Calculated properties

C1 N2 O2 V2 (space group P-3m1) by DFT-r2SCAN => shear modulus G 44.4 GPa, modulus of elasticity 123 GPa, Poisson's ratio 0.39, mass density 4.07 g/cm^3, bulk modulus −V(∂P/∂V) 177 GPa, universal anisotropy factor AU 3.7
Pt2NiAl (space group Fm-3m) by DFT-r2SCAN => mean Pt Bader volume 19.8 Å3, mean Ni Bader volume 10.0 Å3, mean Al Bader volume 4.7 Å3
B6 Ir1 Y2 (space group Pbam) by DFT-r2SCAN => bare conduction-electron plasma energy Ep 2.51 eV, unscreened plasma energy (minimum over polarisation directions) 1.97 eV, lowest-energy plasmon 19.95 eV, solar absorptance αs (opaque) 55 %, visible light transmission (VLT) through a 10 nm film 30 %, hyperbolic bandwidth 0.00 eV
Sc3Ru3AsP2 (space group P-62m) by DFT-r2SCAN => density of electronic states at εF 0.33 per eV per atom
Ag1 Ba1 In3 (space group I4mm) by DFT-r2SCAN => formation energy -0.5 eV atom⁻¹
In4 Rh5 Zn1 (space group P4/mmm) by DFT-r2SCAN => volume 16 A^3/atom
Cd3 Cu1 F12 Rb4 (space group I4/mmm) by DFT-r2SCAN => closest Cu–F contact distance 1.93 Å, closest Cd–F contact distance 2.15 Å, closest Rb–F contact distance 3.06 Å
C1 N2 O4 Pr2 Si1 (space group P-1) by DFT-r2SCAN => n(O 2p) per atom summed over filled states 5.0, DOS-weighted average of E − E_VBM over occupied O 2p states -3.06 eV, n(N 2p) per atom summed over filled states 3.9, DOS-weighted average of E − E_VBM over occupied N 2p states -2.83 eV
Tl2AcPuS4 (space group P2/m) by DFT-HSE06 => calculated minimum direct energy gap 2.51 eV
K3Cu3P2 (space group R-3m) by DFT-r2SCAN => energy spacing of the two uppermost valence bands 0.00 eV
Ba1 Er1 F5 (space group C2/c) by DFT-r2SCAN (remark: 4f levels left out) => calculated bandgap 8.2 eV
F8 Pd1 Tl2 (space group C2/m) by DFT-r2SCAN => avg. Bader charge (Tl) 1.96 e, avg. Bader charge (Pd) 1.41 e, avg. Bader charge (F) -0.67 e
Ba1 Ca2 Pt1 (space group Cmcm) by DFT-r2SCAN (remark: metallic, and in good metals electrons carry most of the heat) => Pugh ratio (K/G) 1.89, longitudinal speed of sound 2.78 km s⁻¹, vt 1.55 km s⁻¹, average speed of sound 1.72 km s⁻¹, Debye characteristic temperature 156 K, κL,min 0.30 W m-1 K-1
β-GaO(OH) by DFT-r2SCAN => closest O–H contact distance 1.01 Å, closest Ga–O contact distance 1.93 Å
AuRu2O3F6 (space group Cm) by DFT-r2SCAN => volume 15 A^3/atom
Ir3 Pd1 Ti4 (space group Pmma) by DFT-r2SCAN => wavelength of the reflectance dip 440 nm, minimum reflectance of the dip 49 %